Simulation summary

| crystal | space group | functional | remark | bulk modulus divided by modulus of rigidity | speed of sound (longitudinal) [km/s] | shear-wave speed c_s [km/s] | mean sound velocity v_m [km/s] | characteristic Debye temperature Θ [K] | minimum lattice thermal conductivity κ_min [W m⁻¹ K⁻¹] |
|---|---|---|---|---|---|---|---|---|---|
| Hf2PdSi2 | C2/m, monoclinic | r²SCAN | metallic, and in good metals electrons carry most of the heat | 1.99 | 5.24 | 2.88 | 3.21 | 375 | 0.94 |
| yttrium cyanamide | R-3c, rhombohedral | r²SCAN | - | 3.63 | 6.30 | 2.83 | 3.19 | 375 | 1.0 |
| Ag4NiF7 | P-1, triclinic | r2SCAN+U | metallic, and in good metals electrons carry most of the heat | 3.61 | 3.51 | 1.58 | 1.78 | 223 | 0.66 |
| Y3Ga5 | Pnma, orthorhombic | r²SCAN | metallic, and in good metals electrons carry most of the heat | 1.93 | 4.64 | 2.57 | 2.86 | 309 | 0.71 |